Computed values

TiZrPTe2, 2D form; LDA; density of states within about 0.2 eV of the Fermi energy 0.455 states/eV per atom
ZrSiC2 (space group P3m1); MACE-MPA-0 (machine-learned potential); heat of formation -0.04 eV per atom